Calculated properties

crystal, symmetry, theory, total magnetic moment per atom [μ_B/atom]
Ca₆Al₂N, I4/mmm, r²SCAN, 0.18
Ni₅Pd₃, P4/mmm, r²SCAN, 0.56
Ba₂YMn₂F₁₁, P3₂, r2SCAN+U, 0.00
Ba₂ZnPtO₆, Fm-3m, r²SCAN, 0.20
Sc₂HfRh, P4/mmm, r²SCAN, 0.00
Cs3Th2PuSe6, C2/m, r2SCAN+rVV10, 0.54
NaCu(SO4)F, C2/c, r²SCAN, 0.00
Tl₃WI₂Br₆, P-1, r2SCAN+U+rVV10, 0.00
MoCrCo₂, Fm-3m, r²SCAN, 1.49
Fe₄(PO₄)₃, Cc, r2SCAN+U, 0.00
Ti3WAl2, P4/mmm, r²SCAN, 0.00
NiSnF₄, C2/c, r2SCAN+U, 0.00